Calculated properties

Pt₂IrMo (space group I4/mmm, No. 139) by DFT (r2SCAN) => bulk modulus K 305 GPa
AlZrPt₂ (space group P6₃/mmc, No. 194) by DFT-PBEsol => ΔHf -1.15 eV per atom
Fe₅GeB₂ (space group I4/mcm, No. 140), double counting: fixed, kelvin: 600 by PBEsol+DMFT at 600 K with a fixed double counting, paramagnetic => DMFT gap in the paramagnetic phase 0.0 eV, DMFT mass enhancement 2.90, Sommerfeld parameter γ per f.u. in dynamical mean-field theory (DMFT) 117.6 mJ/(mol K²), largest long-lived local moment along one axis in paramagnetic DMFT 1.40 Bohr magnetons, maximum DMFT instantaneous local moment √⟨m_z²⟩ 2.12 Bohr magnetons
Ni₈Y₃Ge₈ (107) (space group P4/mmm, No. 123), treated as non-magnetic by DFT (r2SCAN) => surface energy γ 1.16 J m-2
γ-tristrontium tungstate by DFT (r2SCAN) => crystal density 6.29 g/cm³, energy relative to the most stable decomposition products -22 meV per atom, cohesive energy Ec 6.03 eV per atom
WYCa₅O₅NF₆ (010) (space group P1, No. 1) by r2SCAN+rVV10 => surface energy γ 0.94 J m-2
Pt₅Ba₇ (space group C2/m, No. 12) by DFT (r2SCAN) => crystal density 7.55 g/cm³, energy relative to the most stable decomposition products 35 meV per atom, cohesive energy Ec 4.33 eV per atom, D(EF) 0.49 per eV per atom
In₁₄Mg₉GeS₃₂ (space group P1, No. 1) by hybrid DFT (HSE06) => calculated E_gap with SO coupling 1.11 eV